DFT results

Task: estimate the transition-state theory on rev-vdW-DF2//r²SCAN+rVV10 result for the reaction O-[C3H9Si]* + Ru(EtCp)2 → O-Ru(EtCp)* + [C3H9Si]EtCp (Ru(EtCp)2 = bis(ethylcyclopentadienyl)ruthenium) at a full inhibitor layer of (dimethylamino)trimethylsilane (bound by SiMe3(NMe2) + H* → SiC3H9* + C2H7N; 2.5 per nm²), less one molecule per cell, on OH-terminated α-cristobalite SiO<sub>2</sub>(101) (single silanols, 4.9 OH/nm²) (surface cell area 1.63 nm², p = 10 Pa) (remark: not checked against measurements; a higher saddle may lie on the way; from a constrained structure, not a true saddle; with estimated vibrations).
Answer: log10 of the first-order rate constant for reaction of the adsorbed species, in s⁻¹, at 250 °C -23.3